IrAl$_{3}$ in P6$_{3}$/mmc, No. 194, Na$_{3}$As structure, under uniaxial tensile stress along [0001] by r2SCAN => bond distance r_Ir–Al (bond with the largest elongation, ε$_{tensile}$ = 12.5%) 2.924 Å, bond distance r_Ir–Al (bond with the largest elongation, ε$_{tensile}$ = 15%) 3.016 Å, bond distance r_Ir–Al (bond with the largest elongation, ε$_{tensile}$ = 17.5%) 3.113 Å